Computed values

[GAM] ordered MoSi0.5Ge1.5 (No. 8): D(E) averaged from about 0.4 eV below to about 0.4 eV above E_F = 0.191 states/eV per atom
[HISS] ordered Ta0.5Nb0.5N (No. 156): D(E) averaged from about 0.4 eV below to about 0.4 eV above E_F = 0.118 states/eV per atom
[PBEsol] Ge4C (No. 2), Ge-site Bi (site 1 of 4), 1/24 substitution: D(E) averaged from about 0.4 eV below to about 0.4 eV above E_F = 0.143 states/eV per atom
[r2SCAN+D3(BJ)-ATM] 4Hb-TaS2 (No. 194), Ta-site Zn (site 2 of 2), 1/12 substitution: D(E) averaged from about 0.4 eV below to about 0.4 eV above E_F = 0.455 states/eV per atom
[PBEsol] WSi4C5 (P3m1), B substituting for Si (site 2 of 4), 1 in 16: D(E) averaged from about 0.4 eV below to about 0.4 eV above E_F = 0.194 states/eV per atom
[PBEsol] MgY2AlN (No. 123), neutral antisite Y on the Al sublattice, supercell of 30 atoms: D(E) averaged from about 0.4 eV below to about 0.4 eV above E_F = 0.544 states/eV per atom
[PBEsol] La2Pt2Ge3 (No. 11), Ge-site Ga (3-fold site), 1/12 substitution: D(E) averaged from about 0.4 eV below to about 0.4 eV above E_F = 0.436 states/eV per atom
[LDA] Zr5Ag (No. 123), neutral antisite Zr on the Ag sublattice, supercell of 24 atoms: D(E) averaged from about 0.4 eV below to about 0.4 eV above E_F = 1.283 states/eV per atom
[r2SCAN] L21 ZrCo2Al, Zr-site Ti, 1/8 substitution: D(E) averaged from about 0.4 eV below to about 0.4 eV above E_F = 0.415 states/eV per atom, spin polarization near the Fermi level = 61.89 %, total spin moment m_s of the cell = 8.001 μ_B, maximum atom-resolved spin moment = 0.816 μ_B
[PBEsol] Sc4GeC2Bi (No. 187), neutral missing Sc atom (site 2 of 2), supercell of 32 atoms: D(E) averaged from about 0.4 eV below to about 0.4 eV above E_F = 0.352 states/eV per atom
[BEEF-vdW] ordered Mo0.5W0.5Se3 (No. 38): D(E) averaged from about 0.4 eV below to about 0.4 eV above E_F = 0.559 states/eV per atom, formation energy referenced to the Cmcm phases of MoSe3 and WSe3 = 1.686 meV per atom
[vdW-DF] Ba2Nb13AgO18 (No. 42): D(E) averaged from about 0.4 eV below to about 0.4 eV above E_F = 0.330 states/eV per atom
[PBEsol] Hf6MnZn5 (No. 71), neutral missing Zn atom (next to 8 Hf, 2 Mn and 4 Zn), supercell of 24 atoms: D(E) averaged from about 0.4 eV below to about 0.4 eV above E_F = 0.637 states/eV per atom
[TASK] V6AlSn (No. 200), neutral missing Al atom, supercell of 32 atoms: D(E) averaged from about 0.4 eV below to about 0.4 eV above E_F = 1.135 states/eV per atom
[r2SCAN] BaIr8P4 (P-1), Te substituting for P, 1 in 8: D(E) averaged from about 0.4 eV below to about 0.4 eV above E_F = 0.410 states/eV per atom
[r2SCAN+rVV10] YbRh2Si2 (No. 139), Rh-site Cu, 1/10 substitution (remark: doubtful): D(E) averaged from about 0.4 eV below to about 0.4 eV above E_F = 2.176 states/eV per atom
[PBEsol] Mg7In4Sn (No. 164): D(E) averaged from about 0.4 eV below to about 0.4 eV above E_F = 0.342 states/eV per atom
[HSE06] Mo2Rh4CoNi (No. 46): D(E) averaged from about 0.4 eV below to about 0.4 eV above E_F = 0.460 states/eV per atom, spin polarization near the Fermi level = 6.68 %, maximum atom-resolved spin moment = 2.200 μ_B
[HSEsol] Sc3Ir2Co (No. 164), Sc-site Zr (next to 1 Co and 7 Ir), 5.56% Zr-doped: D(E) averaged from about 0.4 eV below to about 0.4 eV above E_F = 0.266 states/eV per atom, maximum atom-resolved spin moment = 1.612 μ_B
[rev-vdW-DF2] IrSn2 (No. 225), Sn-site Ti, 1/16 substitution: D(E) averaged from about 0.4 eV below to about 0.4 eV above E_F = 0.447 states/eV per atom
[optB88-vdW] MoAl5 (No. 182), Mo-site Bi, 1/8 substitution: D(E) averaged from about 0.4 eV below to about 0.4 eV above E_F = 0.316 states/eV per atom
[r2SCAN] MnGaAl (P42/mmc), neutral Mn vacancy, 24-atom cell: D(E) averaged from about 0.4 eV below to about 0.4 eV above E_F = 0.432 states/eV per atom, spin polarization near the Fermi level = -19.62 %, total spin moment m_s of the cell = 14.43 μ_B, maximum atom-resolved spin moment = 2.707 μ_B
[HSE06] Pb2FeNbO6 (Amm2) (remark: not the ground state): D(E) averaged from about 0.4 eV below to about 0.4 eV above E_F = 0.000 states/eV per atom, maximum atom-resolved spin moment = 4.159 μ_B [measured: PbFe0.5Nb0.5O3 (alloy, rhombohedral perovskite, R3): ordered moment = 2.55 μB (polycrystal, for Fe, 4.2 K, neutron diffraction)]
[HSE06] SrAg5Al7 (No. 44), Ag-site Pd (12-fold site), 10% Pd-doped: D(E) averaged from about 0.4 eV below to about 0.4 eV above E_F = 0.232 states/eV per atom